First-principles data

Al1 Hf1 Mn8 Zr2 [P3m1]; r²SCAN; theoretical band gap 0.00 eV
P1 Te1 Zr1 [P4/nmm]; HSE; theoretical band gap 0.00 eV
Ag1 As1 O5 V1 [C2/c]; HSE; theoretical band gap 1.82 eV
K2ReF7 [C2/c]; HSE; theoretical band gap 3.63 eV
C<sub>8</sub>H<sub>6</sub>Cu<sub>2</sub>I<sub>2</sub>N<sub>2</sub> [P2<sub>1</sub>/c]; HSE; theoretical band gap 1.79 eV
Br1 I3 Np1 [Cmcm]; HSE; theoretical band gap 1.86 eV
Au3 Y1 [Pm-3n]; HSE; theoretical band gap 0.00 eV
CsPdPaTe3 [P21/m]; HSE; theoretical band gap 0.00 eV
Cu1 Te4 Y2 [Fd-3m]; HSE; theoretical band gap 0.00 eV
Na1 P2 S6 V1 [Fdd2]; HSE; theoretical band gap 2.33 eV
CsAgSrBr4 [P21/m]; HSE; theoretical band gap 4.17 eV
Au1 Sc1 Sn1 [P6<sub>3</sub>mc]; HSE; theoretical band gap 0.00 eV
Ga1 Ge4 Pd3 Y2 [P-4m2]; r²SCAN; theoretical band gap 0.00 eV
Be2 Cs3 O6 Pa1 [P-3m1]; HSE; theoretical band gap 4.35 eV
Ba3 C3 N3 Rh1 [P6<sub>3</sub>/m]; GW (G₀W₀@r2SCAN); theoretical band gap 1.29 eV
Ni4 Si1 Zn1 [C2/m]; r²SCAN; theoretical band gap 0.00 eV
Ac2 Te6 Tl3 U1 [C2/m]; HSE; theoretical band gap 1.60 eV
La3Pd8Zn [R3m]; r²SCAN; theoretical band gap 0.00 eV
Ba1 Ca11 [P6/mmm]; r²SCAN; theoretical band gap 0.00 eV
Li2NiGe3O8 [P4332]; r2SCAN+U; theoretical band gap 3.74 eV
Fe1 La4 Zn1 [C2/c]; r²SCAN; theoretical band gap 0.00 eV
CsPuSnCl6 [C2]; r2SCAN+rVV10; theoretical band gap 1.13 eV
TbYO2Te [P21/m]; HSE (remark: 4f levels left out); theoretical band gap 2.66 eV
Bi2 Fe1 Pt1 Zr2 [I-42d]; HSE; theoretical band gap 1.37 eV